{"formula": "ZnS (zinc sulfide)", "case": "(110)-oriented film, ~10 Å thick, outermost S replaced by Te", "xc": "BLYP+U", "electron affinity [eV]": 2.97}
{"formula": "wurtzite aluminum antimonide (11-20) surface", "sg": "P63mc, hexagonal", "case": "4.4 Å thick film", "experimental value": "AlSb (zincblende, F-43m): electron affinity 3.65 eV", "xc": "HSE06@PBE", "electron affinity [eV]": 3.52}
{"formula": "Hg3SeTe2 (11-20) surface", "sg": "P3m1, trigonal", "case": "4.5 Å thick film", "xc": "DFT (PBEsol)", "electron affinity [eV]": 3.90}
{"formula": "YScInN3 (yttrium scandium indium nitride)", "case": "(010)-oriented film, approximately 7 Å thick, indexed in the unit cell of the ordered structure", "xc": "r2SCAN meta-GGA", "electron affinity [eV]": 2.39}
{"formula": "M'-yttrium tantalate (010) surface", "sg": "P2/c, monoclinic", "case": "16.6 Å thick film", "xc": "HSE06@PBE", "electron affinity [eV]": 2.82}
{"formula": "InSbTe3", "case": "free-standing 2D crystal", "xc": "DFT (PBE)", "electron affinity [eV]": 5.01}
{"formula": "rutile-type silica (110) surface", "case": "11.9 Å thick film", "experimental value": "SiO2 (amorphous): electron affinity 0.9 eV (300 K, approximate)", "xc": "r2SCAN meta-GGA", "electron affinity [eV]": 3.46}
{"formula": "AgF4H2Na (010) surface", "sg": "C2/m, monoclinic", "case": "3.5 Å thick film", "xc": "DFT (PBEsol)", "electron affinity [eV]": 2.97}